Simulation summary

| Formula | Symmetry | System | Functional | Remark | Result |
|---|---|---|---|---|---|
| tantalum niobium carbide (Ta$_{4}$Nb$_{2}$C$_{5}$) | C2/m, no. 12 | N$_{i}$ | r²SCAN | - | binding energy of one added N atom 1.12 eV; volume that one added N atom takes up 0.8 Å³; change of the cell's net moment with one N atom added 0.00 μB |
| Ca$_{2}$CuGa$_{3}$ intermetallic | Cm, no. 8 | N$_{i}$ | r²SCAN | - | binding energy of one added N atom 0.43 eV; volume that one added N atom takes up 9.2 Å³; change of the cell's net moment with one N atom added 0.00 μB |
| manganese carbide (Mn$_{3}$C$_{2}$) | R$\bar{3}$c, no. 167 | N$_{i}$ | r²SCAN | with one C atom pushed out of its site, with the framework broken | binding energy of one added N atom -1.53 eV |
| Gd$_{2}$Mo$_{3}$O$_{12}$ (gadolinium molybdate) | Pba2, no. 32 | N$_{i}$ | r²SCAN | - | binding energy of one added N atom -3.31 eV; volume that one added N atom takes up 3.2 Å³; change of the cell's net moment with one N atom added 1 μB |
| CdZn4Te4Se | Imm2 | interstitial N | r2SCAN+rVV10 | - | binding energy of one added N atom -3.23 eV; volume that one added N atom takes up 8.1 Å³; change of the cell's net moment with one N atom added 1 μB |
| GaTi3N2 | P63/mmc | interstitial N | r²SCAN | - | binding energy of one added N atom 0.11 eV; volume that one added N atom takes up 5.5 Å³; change of the cell's net moment with one N atom added 0.00 μB |
| Nb5Si3 | P63/mcm | interstitial N | PBEsol | - | binding energy of one added N atom 4.09 eV; volume that one added N atom takes up -1.0 Å³; change of the cell's net moment with one N atom added 0.00 μB |
| inverse spinel magnesium gallate | Imma, no. 74 | N$_{i}$ | r²SCAN | - | binding energy of one added N atom -5.01 eV; volume that one added N atom takes up 11.0 Å³; change of the cell's net moment with one N atom added 1 μB |
| Fe3Ga2 | R-3m | interstitial N | r²SCAN | - | binding energy of one added N atom 0.09 eV; volume that one added N atom takes up 7.5 Å³; change of the cell's net moment with one N atom added -0.14 μB |
| titanium vanadium carbide (Ti$_{5}$VC$_{5}$) | C2/m, no. 12 | N$_{i}$ | r²SCAN | - | binding energy of one added N atom 4.25 eV; volume that one added N atom takes up -0.3 Å³; change of the cell's net moment with one N atom added 0.00 μB |
| C3 Si1 Zr4 | P6$_{3}$/mmc, no. 194 | N$_{i}$ | r²SCAN | - | binding energy of one added N atom 1.35 eV; volume that one added N atom takes up 5.4 Å³; change of the cell's net moment with one N atom added 0.00 μB |
| ordered Mg$_{0.2}$Hg$_{0.8}$Te | I$\bar{4}$m2, no. 119 | N$_{i}$ | r2SCAN+rVV10 | - | binding energy of one added N atom -2.51 eV; volume that one added N atom takes up 3.1 Å³; change of the cell's net moment with one N atom added 1 μB |